Formula  Space group  Theory  Remark  top zone-centre optical mode [cm-1]
silver bismuth vanadium oxide (AgBi$_2$VO$_6$)  R3  r2SCAN meta-GGA  without LO-TO splitting  721